Relaxed structures from a DFT study of N on As's site at the B core of the 90° Shockley partial in BAs (F-43m)

They can include metastable forms and reference structures, such as a clean host or a free molecule. Learned potentials proposed many of the starting structures, and made any amorphous part.

The defect in the dipole's cell (As287B288N, charge +1, net moment 1 μB), relaxed in r2SCAN:
576
Lattice="16.5858 -16.6472 0.0114 18.557 16.6472 -0.0169 0 0 13.5337" pbc="T T T"
As 17.336 -14.204 0.024
B 19.251 -13.497 0.021
As 13.291 -11.439 0.016
As 19.161 -11.426 0.016
B 15.245 -10.737 0.018
B 21.081 -10.712 0.008
As 9.282 -8.678 0.016
As 15.207 -8.654 0.014
As 21.047 -8.655 0.009
B 17.166 -7.967 0.014
As 17.181 -5.89 0.013
As 22.988 -5.915 0.008
B 24.933 -5.259 0.024
B 7.258 -5.171 0.008
B 13.264 -5.173 0.006
B 19.145 -5.205 0.011
As 24.964 -3.207 0.032
As 13.341 -3.085 0.006
As 19.224 -3.131 0.01
B 21.196 -2.452 0.002
B 3.207 -2.432 0.023
B 15.355 -2.413 0.008
As 15.569 -0.338 0.019
B 0.982 0.355 0.032
B 6.75 0.404 0.033
B 17.554 0.351 0.003
As 17.78 2.424 0.007
As 30.001 2.379 0.016
B 25.822 3.015 0.036
B 19.774 3.117 0.006
B 31.944 3.13 0.01
As 25.848 5.134 0.016
As 14.07 5.234 0.008
As 19.885 5.192 0.007
B 27.841 5.846 0.004
B 16.016 5.903 0.006
B 21.869 5.874 0.009
B 10.257 5.975 -0.008
As 10.256 8.001 0.003
As 16.05 7.965 0.007
As 21.903 7.961 0.006
B 12.195 8.647 0.019
B 17.991 8.659 0.003
B 23.874 8.653 0.01
As 12.185 10.685 0.035
As 17.973 10.73 0.001
As 23.857 10.752 0.002
B 14.106 11.378 -0.003
B 19.91 11.431 0.001
As 19.831 13.507 0.001
B 15.942 14.182 -0.007
B 26.906 -2.581 0.11
As 2.979 -0.341 0.065
B 11.605 0.573 0.266
As 27.213 -0.586 0.413
B 9.958 0.572 0.931
As 9.339 2.555 1.437
As 29.491 -0.553 1.545
B 10.278 -5.12 1.645
As 10.302 -2.996 1.582
B 5.588 3.198 1.648
B 7.378 5.959 1.644
As 14.415 -14.211 1.711
B 16.344 -13.499 1.714
As 16.244 -11.427 1.709
As 22.058 -11.398 1.688
B 12.261 -10.78 1.707
B 18.182 -10.732 1.708
As 12.239 -8.668 1.699
As 18.143 -8.661 1.705
As 23.941 -8.651 1.68
B 8.29 -7.964 1.708
B 14.215 -7.967 1.707
B 20.085 -7.968 1.703
B 25.878 -7.996 1.703
As 25.874 -5.969 1.711
As 14.231 -5.872 1.705
As 20.098 -5.902 1.702
As 8.29 -5.837 1.695
B 16.215 -5.194 1.706
B 22.046 -5.222 1.702
As 22.111 -3.154 1.701
As 4.243 -3.101 1.713
As 16.294 -3.113 1.707
B 29.702 -2.579 1.698
B 24.063 -2.493 1.717
B 6.202 -2.359 1.719
B 18.284 -2.428 1.701
B 12.383 -2.345 1.675
As 18.477 -0.354 1.691
As 24.235 -0.408 1.684
B 20.48 0.339 1.668
B 33.231 0.35 1.684
B 14.687 0.371 1.719
As 14.865 2.447 1.686
As 20.736 2.409 1.69
As 3.688 2.458 1.682
B 28.876 2.985 1.705
B 16.839 3.128 1.692
B 22.775 3.074 1.692
B 11.182 3.299 1.686
As 28.83 5.122 1.695
As 16.959 5.199 1.697
As 22.855 5.166 1.697
As 11.205 5.312 1.694
B 24.858 5.833 1.716
B 13.141 5.937 1.701
B 18.923 5.89 1.697
As 13.159 7.975 1.708
As 18.963 7.967 1.696
As 24.876 7.954 1.702
B 15.09 8.658 1.699
B 20.922 8.662 1.695
As 15.072 10.713 1.698
As 20.908 10.746 1.694
B 16.993 11.42 1.693
B 22.863 11.458 1.694
As 16.918 13.487 1.687
B 18.827 14.201 1.69
As 18.616 16.292 1.697
B 27.805 -5.316 1.758
As 27.799 -3.289 1.801
As 6.049 -0.257 1.841
As 12.723 -0.27 1.752
B 3.979 0.378 1.754
As 26.738 2.315 1.777
B 26.191 0.284 1.94
As 9.835 -0.226 2.996
B 8.358 3.278 3.218
B 9.395 -2.292 3.281
As 32.279 -0.381 3.343
B 23.299 0.304 3.346
B 30.237 0.313 3.317
As 8.339 5.298 3.317
As 17.356 -14.202 3.397
B 19.276 -13.491 3.395
As 13.288 -11.445 3.398
As 19.166 -11.427 3.397
B 15.245 -10.742 3.399
B 21.086 -10.728 3.392
As 9.28 -8.68 3.397
As 15.208 -8.659 3.397
As 21.047 -8.671 3.392
B 17.167 -7.97 3.397
B 22.977 -7.991 3.383
B 11.25 -7.95 3.385
As 17.182 -5.893 3.396
As 22.976 -5.948 3.39
As 11.257 -5.828 3.366
B 24.915 -5.316 3.396
B 13.252 -5.155 3.395
B 19.145 -5.208 3.395
B 7.306 -5.109 3.394
As 24.927 -3.298 3.4
As 30.641 -3.207 3.408
As 13.307 -3.057 3.402
As 19.222 -3.134 3.392
As 7.294 -2.97 3.385
B 3.199 -2.43 3.395
B 15.338 -2.403 3.401
B 21.185 -2.45 3.389
As 21.346 -0.372 3.373
As 2.98 -0.337 3.405
As 15.549 -0.329 3.434
B 1.002 0.359 3.385
B 11.78 0.404 3.424
B 17.558 0.353 3.406
As 17.781 2.425 3.387
As 23.709 2.363 3.415
As 29.972 2.388 3.378
As 12.024 2.487 3.371
As 6.485 2.559 3.381
B 13.969 3.146 3.39
B 19.778 3.115 3.383
B 31.935 3.121 3.379
As 25.842 5.128 3.434
As 14.063 5.211 3.39
As 19.889 5.194 3.386
B 27.84 5.839 3.395
B 16.01 5.892 3.39
B 21.875 5.877 3.387
B 10.256 5.97 3.379
As 10.255 7.996 3.391
As 16.047 7.956 3.389
As 21.912 7.97 3.385
B 12.196 8.64 3.404
B 17.989 8.655 3.387
B 23.888 8.672 3.389
As 12.19 10.673 3.423
As 17.972 10.727 3.384
As 23.885 10.785 3.381
B 14.102 11.385 3.397
B 19.908 11.429 3.383
As 19.829 13.504 3.378
B 15.938 14.183 3.377
B 26.825 -2.593 3.509
B 25.812 3.008 3.478
B 6.927 0.565 3.677
As 26.511 -0.59 3.814
B 8.568 0.561 4.385
As 24.221 -0.566 4.93
As 9.2 2.52 4.928
As 10.289 -2.999 5.032
B 33.225 0.348 5.044
B 7.383 5.941 5.043
As 14.411 -14.214 5.089
B 16.353 -13.505 5.095
As 16.245 -11.432 5.093
As 22.05 -11.396 5.095
B 12.284 -10.746 5.089
B 18.185 -10.74 5.093
As 18.141 -8.669 5.09
As 23.945 -8.663 5.073
As 12.253 -8.649 5.079
B 8.287 -7.967 5.089
B 14.223 -7.956 5.086
B 20.084 -7.982 5.088
B 25.877 -7.989 5.092
As 25.875 -5.957 5.1
As 14.237 -5.867 5.083
As 20.091 -5.919 5.087
As 8.289 -5.843 5.082
B 22.035 -5.252 5.083
B 27.809 -5.305 5.126
B 16.219 -5.191 5.086
B 10.272 -5.121 5.062
As 22.082 -3.199 5.081
As 4.221 -3.121 5.08
As 16.301 -3.113 5.086
B 24.02 -2.579 5.076
B 29.66 -2.505 5.088
B 6.156 -2.368 5.075
B 18.29 -2.425 5.084
B 12.335 -2.342 5.115
As 18.486 -0.35 5.092
As 29.479 -0.41 5.055
B 20.467 0.346 5.073
B 3.848 0.372 5.115
B 14.573 0.376 5.138
As 14.879 2.443 5.09
As 20.718 2.417 5.084
As 3.655 2.46 5.088
B 16.85 3.122 5.083
B 22.741 3.096 5.084
B 28.956 3.089 5.096
B 5.54 3.21 5.091
B 11.131 3.179 5.058
As 11.178 5.239 5.066
As 16.959 5.197 5.082
As 22.844 5.18 5.084
As 28.881 5.177 5.083
B 13.121 5.903 5.083
B 18.924 5.886 5.079
B 24.843 5.856 5.1
As 13.148 7.953 5.09
As 18.962 7.963 5.078
As 24.87 7.964 5.085
B 15.085 8.64 5.08
B 20.921 8.655 5.077
As 15.074 10.695 5.079
As 20.903 10.738 5.073
B 16.992 11.418 5.075
B 22.854 11.443 5.072
As 16.923 13.491 5.069
B 18.837 14.202 5.069
As 18.634 16.295 5.055
As 27.797 -3.273 5.161
As 5.799 -0.285 5.156
As 12.495 -0.255 5.225
As 26.987 2.35 5.165
B 27.529 0.308 5.327
As 8.674 -0.264 6.388
As 11.269 -5.847 6.749
B 9.131 -2.326 6.658
As 21.425 -0.381 6.729
As 32.358 -0.374 6.746
B 23.478 0.305 6.701
B 30.415 0.307 6.714
As 23.748 2.373 6.745
B 8.362 3.239 6.711
As 8.335 5.267 6.735
As 17.355 -14.204 6.797
B 19.28 -13.497 6.804
As 13.292 -11.439 6.782
As 19.17 -11.428 6.79
B 15.247 -10.737 6.784
B 21.091 -10.721 6.79
As 9.281 -8.676 6.782
As 15.208 -8.654 6.78
As 21.053 -8.663 6.785
B 11.255 -7.959 6.769
B 17.167 -7.967 6.781
B 22.99 -7.984 6.774
As 17.181 -5.89 6.779
As 22.993 -5.929 6.778
B 24.934 -5.261 6.789
B 7.255 -5.172 6.772
B 13.262 -5.168 6.776
B 19.146 -5.206 6.777
As 24.964 -3.209 6.798
As 30.642 -3.223 6.762
As 7.186 -3.079 6.762
As 13.335 -3.078 6.776
As 19.223 -3.131 6.776
B 21.195 -2.452 6.769
B 3.21 -2.43 6.786
B 15.351 -2.409 6.778
As 2.98 -0.339 6.821
As 15.564 -0.333 6.79
B 0.986 0.355 6.795
B 6.744 0.392 6.83
B 17.55 0.353 6.773
As 17.773 2.425 6.783
As 30.003 2.379 6.781
As 6.511 2.482 6.78
As 12.061 2.56 6.788
B 25.822 3.015 6.802
B 19.769 3.117 6.777
B 31.947 3.131 6.775
B 13.993 3.182 6.777
As 25.847 5.134 6.782
As 14.075 5.231 6.778
As 19.883 5.192 6.775
B 27.84 5.847 6.771
B 10.255 5.944 6.759
B 16.017 5.905 6.774
B 21.868 5.873 6.776
As 10.254 7.977 6.764
As 16.052 7.965 6.774
As 21.902 7.96 6.772
B 12.192 8.638 6.784
B 17.992 8.66 6.77
B 23.872 8.653 6.776
As 12.183 10.678 6.8
As 17.974 10.731 6.767
As 23.856 10.75 6.767
B 14.104 11.375 6.763
B 19.911 11.431 6.766
As 19.834 13.508 6.765
B 15.942 14.181 6.758
B 26.906 -2.581 6.876
B 11.619 0.573 7.041
As 27.213 -0.586 7.179
B 9.972 0.565 7.713
As 29.491 -0.554 8.31
B 10.274 -5.122 8.419
As 10.292 -2.996 8.353
As 24.235 -0.409 8.449
B 20.479 0.34 8.434
B 33.231 0.349 8.448
As 9.341 2.519 8.393
B 7.392 5.924 8.443
As 14.416 -14.212 8.476
B 16.345 -13.5 8.48
As 16.245 -11.428 8.475
As 22.068 -11.417 8.481
B 12.26 -10.78 8.473
B 18.183 -10.733 8.476
As 12.239 -8.668 8.465
As 18.143 -8.662 8.471
As 23.948 -8.673 8.466
B 8.289 -7.965 8.475
B 14.215 -7.967 8.472
B 20.086 -7.969 8.471
B 25.879 -8.002 8.466
As 25.874 -5.973 8.474
As 14.23 -5.872 8.471
As 20.098 -5.903 8.469
As 8.286 -5.839 8.461
B 27.805 -5.319 8.522
B 16.214 -5.193 8.472
B 22.047 -5.223 8.465
As 22.112 -3.155 8.465
As 4.232 -3.112 8.48
As 16.293 -3.112 8.474
B 29.702 -2.58 8.463
B 24.063 -2.493 8.482
B 6.187 -2.378 8.486
B 18.284 -2.428 8.467
B 12.379 -2.34 8.455
As 18.476 -0.354 8.458
As 12.724 -0.262 8.536
B 3.948 0.367 8.524
B 14.687 0.374 8.498
As 26.738 2.315 8.542
As 14.857 2.449 8.491
As 20.736 2.41 8.458
As 3.696 2.451 8.501
B 28.876 2.985 8.47
B 16.834 3.128 8.481
B 22.775 3.074 8.459
B 5.611 3.171 8.506
B 11.179 3.302 8.453
As 28.83 5.122 8.461
As 16.957 5.198 8.468
As 22.855 5.166 8.463
As 11.204 5.311 8.466
B 24.857 5.832 8.483
B 13.14 5.937 8.469
B 18.921 5.889 8.465
As 13.159 7.974 8.474
As 18.961 7.965 8.463
As 24.875 7.953 8.468
B 15.089 8.657 8.466
B 20.92 8.659 8.462
As 15.072 10.712 8.464
As 20.904 10.742 8.46
B 16.992 11.419 8.459
B 22.858 11.449 8.46
As 16.917 13.487 8.452
B 18.827 14.199 8.455
As 18.615 16.291 8.46
As 27.799 -3.291 8.566
As 5.984 -0.287 8.591
B 26.192 0.284 8.705
As 9.877 -0.228 9.717
B 22.975 -7.986 10.148
As 11.257 -5.832 10.133
B 9.37 -2.32 10.071
As 21.347 -0.372 10.138
As 32.279 -0.381 10.109
B 23.3 0.303 10.111
B 30.237 0.312 10.083
As 29.97 2.387 10.143
B 31.932 3.12 10.143
As 8.363 5.274 10.14
As 23.878 10.779 10.149
B 19.905 11.424 10.15
As 19.822 13.499 10.145
B 15.939 14.182 10.143
As 17.343 -14.204 10.169
B 19.257 -13.496 10.176
As 13.286 -11.446 10.163
As 19.162 -11.429 10.167
B 15.242 -10.742 10.164
B 21.084 -10.729 10.164
As 9.279 -8.681 10.164
As 15.207 -8.66 10.162
As 21.045 -8.67 10.16
B 11.25 -7.953 10.152
B 17.166 -7.97 10.162
As 17.182 -5.894 10.16
As 22.975 -5.944 10.155
B 24.915 -5.317 10.16
B 13.253 -5.158 10.162
B 19.144 -5.206 10.159
B 7.3 -5.12 10.163
As 24.928 -3.298 10.165
As 30.641 -3.206 10.175
As 13.309 -3.061 10.17
As 19.222 -3.133 10.157
As 7.271 -2.986 10.159
B 3.19 -2.439 10.165
B 15.34 -2.405 10.17
B 21.186 -2.449 10.153
As 2.96 -0.347 10.176
As 15.551 -0.332 10.206
B 0.99 0.355 10.154
B 11.777 0.424 10.22
B 17.561 0.352 10.176
As 17.785 2.425 10.162
As 23.711 2.363 10.181
As 11.921 2.514 10.19
B 25.812 3.008 10.244
B 19.781 3.114 10.153
B 13.909 3.153 10.194
As 25.842 5.128 10.2
As 14.054 5.216 10.164
As 19.889 5.193 10.154
B 27.84 5.839 10.162
B 16.006 5.89 10.159
B 21.875 5.875 10.154
B 10.261 5.987 10.154
As 10.254 8.009 10.155
As 16.044 7.956 10.156
As 21.91 7.968 10.152
B 12.197 8.644 10.17
B 17.986 8.653 10.155
B 23.886 8.668 10.156
As 12.19 10.676 10.189
As 17.969 10.725 10.151
B 14.103 11.386 10.163
B 26.825 -2.593 10.274
As 6.595 2.514 10.253
B 6.842 0.447 10.393
B 8.542 3.201 10.457
As 26.512 -0.591 10.579
B 8.415 0.169 10.973
As 24.222 -0.565 11.697
As 12.254 -8.652 11.845
As 23.937 -8.64 11.84
As 14.239 -5.871 11.849
B 22.032 -5.245 11.846
B 10.271 -5.13 11.83
As 22.081 -3.195 11.846
As 10.292 -3.007 11.803
B 24.021 -2.579 11.842
B 18.292 -2.427 11.85
As 29.48 -0.41 11.822
B 20.47 0.345 11.839
B 33.221 0.348 11.813
As 20.724 2.416 11.85
N 9.276 2.989 11.798
B 16.843 3.122 11.849
B 10.797 3.215 11.831
As 16.957 5.196 11.849
As 28.88 5.176 11.85
As 11.177 5.283 11.84
B 18.922 5.885 11.846
B 7.38 5.969 11.81
As 18.96 7.961 11.845
B 15.086 8.643 11.848
B 20.919 8.652 11.845
As 15.074 10.697 11.846
As 20.899 10.733 11.841
B 16.992 11.418 11.842
B 22.85 11.435 11.841
As 16.921 13.491 11.837
B 18.835 14.2 11.838
As 18.629 16.292 11.826
As 14.4 -14.215 11.856
B 16.336 -13.506 11.861
As 16.238 -11.432 11.859
As 22.051 -11.401 11.857
B 12.284 -10.748 11.855
B 18.177 -10.737 11.858
As 18.137 -8.666 11.855
B 8.287 -7.97 11.856
B 14.223 -7.959 11.852
B 20.079 -7.976 11.851
B 25.876 -7.983 11.859
As 25.874 -5.951 11.866
As 20.088 -5.915 11.851
As 8.287 -5.847 11.85
B 27.81 -5.303 11.893
B 16.22 -5.193 11.852
As 27.798 -3.271 11.928
As 4.207 -3.133 11.852
As 16.304 -3.117 11.852
B 29.661 -2.504 11.854
B 6.138 -2.386 11.853
B 12.338 -2.346 11.88
As 18.49 -0.353 11.858
As 5.754 -0.308 11.94
B 3.82 0.367 11.885
B 14.572 0.374 11.907
As 26.987 2.349 11.932
As 14.863 2.444 11.858
As 3.64 2.455 11.858
B 22.744 3.096 11.851
B 28.956 3.088 11.863
B 5.53 3.184 11.858
As 22.845 5.179 11.851
B 13.123 5.913 11.854
B 24.844 5.855 11.867
As 13.147 7.962 11.859
As 24.87 7.963 11.852
As 12.494 -0.257 12.002
B 27.529 0.308 12.093
As 8.662 -0.237 13.09
B 8.538 3.248 13.141
B 9.139 -2.326 13.411
B 11.256 -7.962 13.534
B 22.98 -7.963 13.534
As 11.271 -5.852 13.516
As 30.643 -3.221 13.53
As 7.188 -3.076 13.531
As 21.426 -0.381 13.497
As 32.357 -0.373 13.515
B 23.479 0.304 13.468
B 30.414 0.307 13.483
As 23.75 2.372 13.513
As 6.598 2.503 13.467
As 11.983 2.573 13.513
B 13.947 3.186 13.515
As 8.343 5.302 13.477
